Calculated properties

compound; symmetry; theory; calculated energy gap [eV]
U2PS; R-3m; r²SCAN+rVV10; 0.00
Fe2SbO6; P-421m; r²SCAN; 0.67
AgYTe2; P3m1; HSE06; 1.78
Mo5Te7Se3; Cm; r²SCAN+rVV10; 0.81